First-principles data

formula & system & theory & remark & change in s-orbital occupation in the atomic sphere relative to the same atom in the defect-free structure \\
\hline
a-InGaZnO$_{4}$ at a low density of 4.75 g/cm³ & In atom (with a share of the trapped electrons; neighbours O at 2.07, 2.30 and 2.31 Å; nearest metal In at 2.80 Å; 1.41 Å from the defect) at an O vacancy holding one H (charge -1; as H on metal; the missing O was bonded to 2 In and 1 Zn; nearest metals In at 1.4 Å, In at 2.4 Å, Zn at 2.6 Å, Ga at 3.1 Å and In at 3.7 Å) & r2SCAN & a learned potential made the glass; metals trap two of the electrons, and in HSE06 such forms are almost never as stable as charge +1 & 0.20 \\